Ba₂GeTe₂Se₂ (P2₁/m)
functional: DFT-HSE06
calculated direct gap Eg^dir: 1.57 eV

CaWO4 (I41/amd)
functional: DFT-HSE06
calculated direct gap Eg^dir: 6.12 eV
D_calc: 5.24 g/cm3
E_compound − E_competing phases: 32 meV/atom
measured: CaWO4 (scheelite, I41/a): density 6.115 g/cm³ (single crystal, calculated from unit cell)